Relaxed structures from a DFT study of these cases, among others:
- the reaction H(surface) + HF(g) → F(surface) + H2(g) on 4H-SiC(000-1), with one H on each top C atom, after replacing 1.0 H per nm² by F
- the reaction H(surface) + 1/2 F2(g) → F(surface) + 1/2 H2(g) on 4H-SiC(000-1), with one H on each top C atom, after replacing 1.0 H per nm² by F
- the removal of one surface atom as Si(g) on 4H-SiC(000-1), with one H on each top C atom
- the reaction H(surface) + HF(g) → F(surface) + H2(g) on 4H-SiC(000-1), with one H on each top C atom, after replacing 3.1 H per nm² by F
- the reaction H(surface) + 1/2 F2(g) → F(surface) + 1/2 H2(g) on 4H-SiC(000-1), with one H on each top C atom, after replacing 3.1 H per nm² by F
- the reaction H(surface) + HF(g) → F(surface) + H2(g) on 4H-SiC(000-1), with one H on each top C atom, after replacing 6.1 H per nm² by F
- the reaction H(surface) + 1/2 F2(g) → F(surface) + 1/2 H2(g) on 4H-SiC(000-1), with one H on each top C atom, after replacing 6.1 H per nm² by F
- the removal of one surface atom as SiF(g) on 4H-SiC(000-1), with one H on each top C atom, after replacing 6.1 H per nm² by F

They can include metastable forms and reference structures, such as a clean host or a free molecule. Learned potentials proposed many of the starting structures, and made any amorphous part.

The surface at one coverage (C48FH23Si48), relaxed in r2SCAN+rVV10 with the first 36 atoms held:
120
Lattice="10.6518 0 0 -5.3259 9.2248 0 0 0 30" pbc="T T F"
H 0 0 2
H 5.326 0 2
H 2.663 1.537 2
H 7.989 1.537 2
H 0 3.075 2
H 5.326 3.075 2
H -2.663 4.612 2
H 2.663 4.612 2
H 0 6.15 2
H 5.326 6.15 2
H -2.663 7.687 2
H 2.663 7.687 2
Si 0 0 3.491
Si 5.326 0 3.491
Si 2.663 1.537 3.491
Si 7.989 1.537 3.491
Si 0 3.075 3.491
Si 5.326 3.075 3.491
Si -2.663 4.612 3.491
Si 2.663 4.612 3.491
Si 0 6.15 3.491
Si 5.326 6.15 3.491
Si -2.663 7.687 3.491
Si 2.663 7.687 3.491
C 3.551 0 4.114
C 8.877 0 4.114
C 0.888 1.537 4.114
C 6.214 1.537 4.114
C -1.775 3.075 4.114
C 3.551 3.075 4.114
C 0.888 4.612 4.114
C 6.213 4.612 4.114
C -1.775 6.15 4.114
C 3.551 6.15 4.114
C -4.438 7.687 4.114
C 0.888 7.687 4.114
Si 3.551 -0.001 6.005
Si 8.877 0.001 6.005
Si 0.887 1.537 6.005
Si 6.214 1.537 6.005
Si -1.776 3.075 6.005
Si 3.551 3.074 6.004
Si 0.887 4.612 6.004
Si 6.214 4.612 6.005
Si -1.776 6.15 6.005
Si 3.551 6.15 6.004
Si -4.438 7.688 6.005
Si 0.887 7.688 6.005
C 0 0 6.64
C 5.326 0 6.64
C 2.663 1.537 6.638
C 7.989 1.538 6.64
C 0 3.075 6.638
C 5.326 3.075 6.638
C -2.663 4.612 6.64
C 2.663 4.612 6.637
C -0.001 6.15 6.638
C 5.326 6.15 6.638
C -2.663 7.687 6.64
C 2.663 7.688 6.638
Si 0 0 8.525
Si 5.326 0 8.525
Si 2.664 1.535 8.522
Si 7.989 1.538 8.525
Si -0.003 3.075 8.522
Si 5.327 3.072 8.522
Si -2.664 4.612 8.525
Si 2.663 4.612 8.518
Si -0.003 6.15 8.522
Si 5.327 6.152 8.522
Si -2.663 7.687 8.525
Si 2.664 7.69 8.522
C 1.775 3.075 9.145
C 4.438 4.612 9.145
C 1.775 6.149 9.145
C 1.775 0 9.154
C 7.101 0 9.154
C -0.888 1.538 9.154
C 4.438 1.538 9.153
C 7.101 3.075 9.154
C -0.888 4.612 9.153
C -3.551 6.15 9.154
C -0.888 7.687 9.154
C 4.438 7.687 9.153
Si 7.1 0.001 11.047
Si 4.437 1.539 11.047
Si 9.763 1.536 11.047
Si 1.764 3.057 11.031
Si 7.102 3.075 11.047
Si -0.886 4.612 11.047
Si 4.459 4.612 11.03
Si -3.55 6.15 11.047
Si 1.765 6.168 11.031
Si -0.889 7.688 11.047
Si 4.437 7.685 11.047
Si -3.551 9.224 11.047
C 5.325 0.001 11.641
C 2.662 1.537 11.642
C 7.989 1.537 11.642
C 0 3.074 11.642
C 5.326 3.075 11.642
C -2.662 4.612 11.641
C 2.663 4.612 11.609
C 5.326 6.149 11.642
C 0 6.15 11.642
C -2.663 7.687 11.642
C 2.662 7.688 11.642
C 5.325 9.223 11.641
H 5.325 0.002 12.741
H 2.658 1.55 12.742
H 7.989 1.537 12.743
H 0.013 3.076 12.742
H 5.317 3.086 12.742
H -2.661 4.612 12.741
H 0.013 6.148 12.742
H 5.317 6.138 12.742
H -2.663 7.687 12.743
H 2.657 7.675 12.742
H 5.325 9.223 12.741
F 2.663 4.612 13.071

The surface at one coverage (C48F3H21Si48), relaxed in r2SCAN+rVV10 with the first 36 atoms held:
120
Lattice="10.6518 0 0 -5.3259 9.2248 0 0 0 30" pbc="T T F"
H 0 0 2
H 5.326 0 2
H 2.663 1.537 2
H 7.989 1.537 2
H 0 3.075 2
H 5.326 3.075 2
H -2.663 4.612 2
H 2.663 4.612 2
H 0 6.15 2
H 5.326 6.15 2
H -2.663 7.687 2
H 2.663 7.687 2
Si 0 0 3.491
Si 5.326 0 3.491
Si 2.663 1.537 3.491
Si 7.989 1.537 3.491
Si 0 3.075 3.491
Si 5.326 3.075 3.491
Si -2.663 4.612 3.491
Si 2.663 4.612 3.491
Si 0 6.15 3.491
Si 5.326 6.15 3.491
Si -2.663 7.687 3.491
Si 2.663 7.687 3.491
C 3.551 0 4.114
C 8.877 0 4.114
C 0.888 1.537 4.114
C 6.214 1.537 4.114
C -1.775 3.075 4.114
C 3.551 3.075 4.114
C 0.888 4.612 4.114
C 6.213 4.612 4.114
C -1.775 6.15 4.114
C 3.551 6.15 4.114
C -4.438 7.687 4.114
C 0.888 7.687 4.114
Si 3.551 0 6.005
Si 8.876 0 6.005
Si 0.887 1.538 6.005
Si 6.213 1.538 6.005
Si -1.775 3.075 6.005
Si 3.551 3.075 6.005
Si 0.887 4.612 6.005
Si 6.213 4.612 6.005
Si -1.776 6.15 6.005
Si 3.55 6.15 6.005
Si -4.438 7.687 6.005
Si 0.887 7.687 6.005
C 0 0 6.639
C 5.326 0 6.639
C 2.663 1.537 6.639
C 7.989 1.538 6.639
C 0 3.075 6.639
C 5.326 3.075 6.639
C -2.663 4.612 6.639
C 2.663 4.613 6.639
C 0 6.15 6.639
C 5.326 6.15 6.639
C -2.663 7.688 6.639
C 2.663 7.687 6.639
Si 0.002 0 8.523
Si 5.325 0 8.522
Si 2.661 1.535 8.523
Si 7.987 1.54 8.523
Si 0 3.075 8.522
Si 5.328 3.075 8.523
Si 2.661 4.615 8.523
Si 7.987 4.61 8.523
Si 0.002 6.15 8.523
Si 5.326 6.15 8.522
Si -2.665 7.69 8.523
Si 2.661 7.685 8.523
C 7.101 0 9.149
C -0.888 1.538 9.149
C 4.438 1.537 9.149
C 1.775 3.075 9.149
C -0.888 4.612 9.149
C 4.438 4.613 9.149
C -3.551 6.15 9.149
C -0.888 7.688 9.149
C 4.438 7.687 9.149
C 1.775 0 9.156
C 7.101 3.075 9.156
C 1.775 6.15 9.156
Si 7.12 0 11.039
Si 9.754 1.521 11.039
Si 4.428 1.554 11.039
Si 1.794 3.075 11.039
Si -0.898 4.629 11.039
Si 4.428 4.596 11.039
Si -3.532 6.15 11.039
Si -0.898 7.67 11.039
Si 4.428 7.704 11.039
Si 1.775 0 11.055
Si 7.101 3.075 11.055
Si 1.775 6.15 11.055
C 0 0 11.647
C 5.325 0 11.617
C 2.662 1.537 11.647
C 7.988 1.538 11.647
C 0 3.075 11.616
C 5.326 3.075 11.647
C -2.664 4.612 11.647
C 2.662 4.613 11.647
C 0 6.15 11.647
C 5.325 6.15 11.616
C -2.664 7.688 11.647
C 2.662 7.687 11.647
H 10.643 0 12.747
H 2.666 1.545 12.746
H 7.993 1.529 12.746
H 5.317 3.075 12.747
H -2.659 4.62 12.746
H 2.667 4.604 12.746
H -0.009 6.15 12.747
H -2.659 7.679 12.746
H 2.667 7.695 12.746
F 5.326 0 13.072
F 0 3.075 13.072
F 5.326 6.15 13.072

The surface at one coverage (C48F6H18Si48), relaxed in r2SCAN+rVV10 with the first 36 atoms held:
120
Lattice="10.6518 0 0 -5.3259 9.2248 0 0 0 30" pbc="T T F"
H 0 0 2
H 5.326 0 2
H 2.663 1.537 2
H 7.989 1.537 2
H 0 3.075 2
H 5.326 3.075 2
H -2.663 4.612 2
H 2.663 4.612 2
H 0 6.15 2
H 5.326 6.15 2
H -2.663 7.687 2
H 2.663 7.687 2
Si 0 0 3.491
Si 5.326 0 3.491
Si 2.663 1.537 3.491
Si 7.989 1.537 3.491
Si 0 3.075 3.491
Si 5.326 3.075 3.491
Si -2.663 4.612 3.491
Si 2.663 4.612 3.491
Si 0 6.15 3.491
Si 5.326 6.15 3.491
Si -2.663 7.687 3.491
Si 2.663 7.687 3.491
C 3.551 0 4.114
C 8.877 0 4.114
C 0.888 1.537 4.114
C 6.214 1.537 4.114
C -1.775 3.075 4.114
C 3.551 3.075 4.114
C 0.888 4.612 4.114
C 6.213 4.612 4.114
C -1.775 6.15 4.114
C 3.551 6.15 4.114
C -4.438 7.687 4.114
C 0.888 7.687 4.114
Si 3.545 0.009 5.991
Si 0.894 1.526 6.022
Si 6.208 1.547 5.991
Si -1.781 3.084 5.991
Si 3.557 3.063 6.022
Si 0.882 4.622 5.991
Si 6.22 4.601 6.022
Si -1.769 6.138 6.022
Si 3.545 6.159 5.991
Si -4.444 7.697 5.991
Si 0.894 7.676 6.022
Si 3.557 9.213 6.022
C 5.324 0.004 6.577
C 7.987 1.542 6.577
C -0.002 3.079 6.577
C 2.661 4.617 6.577
C 5.324 6.154 6.577
C -2.665 7.691 6.577
C 2.667 1.531 6.704
C 5.33 3.068 6.704
C -2.659 4.606 6.704
C 0.004 6.143 6.704
C 2.667 7.68 6.704
C -5.322 9.218 6.704
Si 5.32 0.01 8.415
Si 7.983 1.547 8.415
Si -0.006 3.085 8.415
Si 2.657 4.622 8.415
Si 5.32 6.16 8.415
Si -2.668 7.697 8.415
Si -0.003 0.005 8.645
Si 2.66 1.543 8.645
Si 5.323 3.08 8.645
Si -2.666 4.618 8.645
Si -0.003 6.155 8.645
Si 2.66 7.693 8.645
C 7.065 0.062 9.1
C -0.924 1.6 9.1
C 1.739 3.137 9.1
C 4.402 4.675 9.1
C -3.587 6.212 9.1
C -0.924 7.749 9.1
C 4.469 1.485 9.241
C 7.131 3.022 9.241
C -0.857 4.56 9.241
C 1.806 6.097 9.241
C 4.469 7.635 9.241
C -3.52 9.172 9.241
Si 6.688 0.715 10.836
C 4.757 0.986 10.787
Si -1.301 2.253 10.836
C 7.42 2.523 10.787
Si 1.362 3.79 10.836
C -0.569 4.061 10.787
Si 4.025 5.328 10.836
C 2.094 5.598 10.787
Si -3.964 6.865 10.836
C 4.757 7.136 10.787
Si -1.301 8.403 10.836
C -3.232 8.673 10.787
Si 1.352 0.733 11.983
C -0.535 0.926 11.983
Si 4.015 2.271 11.983
C 2.128 2.464 11.983
Si 6.678 3.808 11.983
C 4.791 4.001 11.983
Si -1.311 5.346 11.983
C -3.198 5.539 11.983
Si 1.352 6.883 11.983
C -0.535 7.076 11.983
Si 4.015 8.421 11.983
C 2.128 8.614 11.983
H -0.706 1.223 13.035
H 1.957 2.761 13.035
H 4.62 4.298 13.035
H -3.369 5.836 13.035
H -0.706 7.373 13.035
H 1.957 8.911 13.035
F 1.702 0.128 13.432
F 4.365 1.665 13.432
F 7.028 3.203 13.432
F -0.961 4.74 13.432
F 1.702 6.277 13.432
F 4.365 7.815 13.432

The surface at one coverage (C48F9H15Si48), relaxed in r2SCAN+rVV10 with the first 36 atoms held:
120
Lattice="10.6518 0 0 -5.3259 9.2248 0 0 0 30" pbc="T T F"
H 0 0 2
H 5.326 0 2
H 2.663 1.537 2
H 7.989 1.537 2
H 0 3.075 2
H 5.326 3.075 2
H -2.663 4.612 2
H 2.663 4.612 2
H 0 6.15 2
H 5.326 6.15 2
H -2.663 7.687 2
H 2.663 7.687 2
Si 0 0 3.491
Si 5.326 0 3.491
Si 2.663 1.537 3.491
Si 7.989 1.537 3.491
Si 0 3.075 3.491
Si 5.326 3.075 3.491
Si -2.663 4.612 3.491
Si 2.663 4.612 3.491
Si 0 6.15 3.491
Si 5.326 6.15 3.491
Si -2.663 7.687 3.491
Si 2.663 7.687 3.491
C 3.551 0 4.114
C 8.877 0 4.114
C 0.888 1.537 4.114
C 6.214 1.537 4.114
C -1.775 3.075 4.114
C 3.551 3.075 4.114
C 0.888 4.612 4.114
C 6.213 4.612 4.114
C -1.775 6.15 4.114
C 3.551 6.15 4.114
C -4.438 7.687 4.114
C 0.888 7.687 4.114
Si 3.551 0 6.005
Si 8.877 0 6.005
Si 0.888 1.537 6.005
Si 6.214 1.537 6.005
Si -1.775 3.075 6.005
Si 3.551 3.075 6.005
Si 0.888 4.612 6.005
Si 6.213 4.612 6.005
Si -1.775 6.15 6.005
Si 3.551 6.15 6.005
Si -4.438 7.687 6.005
Si 0.888 7.687 6.005
C 0 0 6.639
C 5.326 0 6.639
C 2.663 1.537 6.638
C 7.989 1.537 6.639
C 0 3.075 6.639
C 5.326 3.075 6.639
C -2.663 4.612 6.638
C 2.663 4.612 6.639
C 0 6.15 6.639
C 5.326 6.15 6.639
C -2.663 7.687 6.639
C 2.663 7.687 6.638
Si 5.327 0.001 8.522
Si 2.663 1.537 8.521
Si 7.987 1.537 8.521
Si 0.001 3.076 8.521
Si 5.327 3.073 8.521
Si -2.663 4.612 8.521
Si 2.661 4.612 8.521
Si 0.001 6.148 8.521
Si 5.327 6.151 8.521
Si -2.665 7.687 8.521
Si 2.663 7.687 8.521
Si -5.325 9.223 8.521
C 1.776 0 9.169
C 7.101 0 9.169
C -0.888 1.537 9.166
C 4.438 1.537 9.169
C 1.775 3.075 9.169
C 7.101 3.075 9.169
C -0.888 4.612 9.169
C 4.438 4.612 9.166
C -3.55 6.149 9.169
C 1.775 6.15 9.169
C -0.888 7.687 9.166
C 4.438 7.687 9.169
C 1.775 0 10.801
C 7.101 0 10.801
C -0.887 1.537 10.802
C 4.439 1.537 10.801
C 1.775 3.075 10.801
C 7.101 3.075 10.801
C -0.887 4.612 10.801
C 4.438 4.612 10.802
C -3.551 6.15 10.801
C 1.775 6.149 10.801
C -0.887 7.687 10.802
C 4.439 7.687 10.801
Si 3.55 0.002 11.409
Si 0.89 1.537 11.409
Si -1.776 3.077 11.409
Si 3.55 3.073 11.409
Si 6.216 4.612 11.409
Si -1.776 6.148 11.409
Si 3.55 6.152 11.409
Si 0.89 7.687 11.409
Si 3.55 9.223 11.409
Si 6.214 1.537 11.464
Si 0.888 4.612 11.464
Si -4.438 7.687 11.464
H 6.214 1.537 12.942
H 0.888 4.612 12.942
H -4.438 7.687 12.942
F 3.55 0 12.997
F 8.876 0 12.997
F 0.888 1.537 12.997
F -1.775 3.075 12.997
F 3.55 3.075 12.997
F 6.214 4.612 12.997
F -1.775 6.149 12.997
F 3.551 6.15 12.997
F 0.888 7.687 12.997

The surface at one coverage (C48F12H12Si48), relaxed in r2SCAN+rVV10 with the first 36 atoms held:
120
Lattice="10.6518 0 0 -5.3259 9.2248 0 0 0 30" pbc="T T F"
H 0 0 2
H 5.326 0 2
H 2.663 1.537 2
H 7.989 1.537 2
H 0 3.075 2
H 5.326 3.075 2
H -2.663 4.612 2
H 2.663 4.612 2
H 0 6.15 2
H 5.326 6.15 2
H -2.663 7.687 2
H 2.663 7.687 2
Si 0 0 3.491
Si 5.326 0 3.491
Si 2.663 1.537 3.491
Si 7.989 1.537 3.491
Si 0 3.075 3.491
Si 5.326 3.075 3.491
Si -2.663 4.612 3.491
Si 2.663 4.612 3.491
Si 0 6.15 3.491
Si 5.326 6.15 3.491
Si -2.663 7.687 3.491
Si 2.663 7.687 3.491
C 3.551 0 4.114
C 8.877 0 4.114
C 0.888 1.537 4.114
C 6.214 1.537 4.114
C -1.775 3.075 4.114
C 3.551 3.075 4.114
C 0.888 4.612 4.114
C 6.213 4.612 4.114
C -1.775 6.15 4.114
C 3.551 6.15 4.114
C -4.438 7.687 4.114
C 0.888 7.687 4.114
Si 3.551 0 6.005
Si 8.877 0 6.005
Si 0.888 1.537 6.005
Si 6.214 1.537 6.005
Si -1.775 3.075 6.005
Si 3.551 3.075 6.005
Si 0.888 4.612 6.005
Si 6.214 4.612 6.005
Si -1.775 6.15 6.005
Si 3.551 6.15 6.005
Si -4.438 7.687 6.005
Si 0.888 7.687 6.005
C 0 0 6.639
C 5.326 0 6.639
C 2.663 1.537 6.639
C 7.989 1.537 6.639
C 0 3.075 6.639
C 5.326 3.075 6.639
C -2.663 4.612 6.639
C 2.663 4.612 6.639
C 0 6.15 6.639
C 5.326 6.15 6.639
C -2.663 7.687 6.639
C 2.663 7.687 6.639
Si 0 0 8.521
Si 5.326 0 8.521
Si 2.663 1.537 8.521
Si 7.989 1.537 8.521
Si 0 3.075 8.521
Si 5.326 3.075 8.521
Si -2.663 4.612 8.521
Si 2.663 4.612 8.521
Si 0 6.15 8.521
Si 5.326 6.15 8.521
Si -2.663 7.687 8.521
Si 2.663 7.687 8.521
C 1.775 0 9.168
C 7.101 0 9.168
C -0.888 1.537 9.168
C 4.438 1.537 9.168
C 1.775 3.075 9.168
C 7.101 3.075 9.168
C -0.888 4.612 9.168
C 4.438 4.612 9.168
C -3.551 6.15 9.168
C 1.775 6.15 9.168
C -0.888 7.687 9.168
C 4.438 7.687 9.168
C 1.776 0 10.803
C 7.101 0 10.803
C -0.887 1.537 10.803
C 4.438 1.537 10.803
C 1.775 3.075 10.803
C 7.101 3.075 10.803
C -0.887 4.612 10.803
C 4.438 4.612 10.803
C -3.55 6.15 10.803
C 1.776 6.15 10.803
C -0.888 7.687 10.803
C 4.438 7.687 10.803
Si 3.551 0 11.419
Si 8.877 0 11.419
Si 0.888 1.537 11.419
Si 6.214 1.537 11.419
Si -1.775 3.075 11.419
Si 3.551 3.075 11.419
Si 0.888 4.612 11.419
Si 6.214 4.612 11.419
Si -1.775 6.15 11.419
Si 3.551 6.15 11.419
Si -4.438 7.687 11.419
Si 0.888 7.687 11.419
F 3.551 0 13.001
F 8.877 0 13.001
F 0.888 1.537 13.001
F 6.214 1.537 13.001
F -1.775 3.075 13.001
F 3.551 3.075 13.001
F 0.888 4.612 13.001
F 6.214 4.612 13.001
F -1.775 6.15 13.001
F 3.551 6.15 13.001
F -4.438 7.687 13.001
F 0.888 7.687 13.001
